MgRu$_2$Sc$_3$ (P4/mmm) was studied in DFT-r2SCAN, where its average interband ε$_2$ from 800 to 2500 nm equals 27.5, its mean absorption cross section per unit volume of a small sphere in water at wavelengths from 700 to 1350 nm equals 7.3 μm² per μm³ and its mean absorption cross section per unit volume of a small sphere in water at wavelengths from 400 to 700 nm equals 16.6 μm² per μm³. B$_2$Ir$_3$Tm (P6/mmm) was studied in DFT-r2SCAN, where its average interband ε$_2$ from 800 to 2500 nm equals 31.2, its mean absorption cross section per unit volume of a small sphere in water at wavelengths from 700 to 1350 nm equals 4.8 μm² per μm³ and its mean absorption cross section per unit volume of a small sphere in water at wavelengths from 400 to 700 nm equals 14.7 μm² per μm³. Ge$_3$Na$_2$Zn (Cm) was studied in DFT-r2SCAN, where its average interband ε$_2$ from 800 to 2500 nm equals 16.2, its mean absorption cross section per unit volume of a small sphere in water at wavelengths from 700 to 1350 nm equals 4.2 μm² per μm³ and its mean absorption cross section per unit volume of a small sphere in water at wavelengths from 400 to 700 nm equals 9.5 μm² per μm³. Cu$_3$Te$_4$Ti (P$\bar{4}$3m) was studied in DFT-r2SCAN, where its average interband ε$_2$ from 800 to 2500 nm equals 3.3, its mean absorption cross section per unit volume of a small sphere in water at wavelengths from 700 to 1350 nm equals 4.3 μm² per μm³ and its mean absorption cross section per unit volume of a small sphere in water at wavelengths from 400 to 700 nm equals 11.4 μm² per μm³. Fe$_7$Ni (Im$\bar{3}$m) was studied in DFT-r2SCAN, where its average interband ε$_2$ from 800 to 2500 nm equals 31.6, its mean absorption cross section per unit volume of a small sphere in water at wavelengths from 700 to 1350 nm equals 5.3 μm² per μm³ and its mean absorption cross section per unit volume of a small sphere in water at wavelengths from 400 to 700 nm equals 15.3 μm² per μm³. Within DFT-r2SCAN, Pt2MnSi (Pmmm) is found to have an average interband ε$_2$ from 800 to 2500 nm of 39.3, a mean absorption cross section per unit volume of a small sphere in water at wavelengths from 700 to 1350 nm of 4.1 μm² per μm³ and a mean absorption cross section per unit volume of a small sphere in water at wavelengths from 400 to 700 nm of 15.4 μm² per μm³. Within DFT-r2SCAN, B$_2$Co$_2$La (I4/mmm) is found to have an average interband ε$_2$ from 800 to 2500 nm of 22.5, a mean absorption cross section per unit volume of a small sphere in water at wavelengths from 700 to 1350 nm of 6.0 μm² per μm³ and a mean absorption cross section per unit volume of a small sphere in water at wavelengths from 400 to 700 nm of 17.8 μm² per μm³. Within DFT-r2SCAN, CrB-type GaLa is found to have an average interband ε$_2$ from 800 to 2500 nm of 30.9, a mean absorption cross section per unit volume of a small sphere in water at wavelengths from 700 to 1350 nm of 5.7 μm² per μm³ and a mean absorption cross section per unit volume of a small sphere in water at wavelengths from 400 to 700 nm of 17.6 μm² per μm³. Al$_3$CZr$_5$ (P6$_3$/mcm) was studied in DFT-r2SCAN, where its average interband ε$_2$ from 800 to 2500 nm equals 31.0, its mean absorption cross section per unit volume of a small sphere in water at wavelengths from 700 to 1350 nm equals 5.0 μm² per μm³ and its mean absorption cross section per unit volume of a small sphere in water at wavelengths from 400 to 700 nm equals 16.6 μm² per μm³. Ta$_3$W$_5$ (Im$\bar{3}$m) was studied in DFT-r2SCAN, where its average interband ε$_2$ from 800 to 2500 nm equals 27.2, its mean absorption cross section per unit volume of a small sphere in water at wavelengths from 700 to 1350 nm equals 4.5 μm² per μm³ and its mean absorption cross section per unit volume of a small sphere in water at wavelengths from 400 to 700 nm equals 12.9 μm² per μm³. Within DFT-r2SCAN, Mg7Pt2Au2 (Imm2) is found to have an average interband ε$_2$ from 800 to 2500 nm of 50.5, a mean absorption cross section per unit volume of a small sphere in water at wavelengths from 700 to 1350 nm of 3.02 μm² per μm³ and a mean absorption cross section per unit volume of a small sphere in water at wavelengths from 400 to 700 nm of 20.2 μm² per μm³. Within DFT-r2SCAN, N$_5$Zr$_6$ (C2/m) is found to have an average interband ε$_2$ from 800 to 2500 nm of 46.0, a mean absorption cross section per unit volume of a small sphere in water at wavelengths from 700 to 1350 nm of 3.7 μm² per μm³ and a mean absorption cross section per unit volume of a small sphere in water at wavelengths from 400 to 700 nm of 21.3 μm² per μm³.